Cl-terminated Ge(111) (one Cl per surface Ge atom), etch step (*Ge)3GeCl + H2O(g) → (*Ge)2GeCl(OH) + *GeH (H2O breaking the Ge-Ge back bond), lateral cell size: 1.25 nm² / HSE06-D3(BJ)//r2SCAN+rVV10 (remark: its k-points omit Γ, so the gap may be too wide) / calculated gap of the thin slab with its surface states (before the step): 1.72 eV / highest occupied level of the slab (before the step, relative to vacuum): -6.53 eV / lowest unoccupied level of the slab (before the step, relative to vacuum): -4.81 eV / calculated gap of the thin slab with its surface states (at the transition state): 1.65 eV / calculated gap of the thin slab with its surface states (with the products adsorbed): 1.78 eV
a free-standing (011) film of 8 cation layers cut from polar orthorhombic (Pca21) ZrO2, polar axis c, with 1 × (O added as a peroxide) on each face per 38 Å² cell, faces named by its polarization as cut / r2SCAN+rVV10 (remark: not checked against measurements; the film left that phase as it relaxed, and what it became depends on the search) / change from the bulk in the spacing between cation layers 7 and 8 (counted from the polarization's positive face): -35.4 %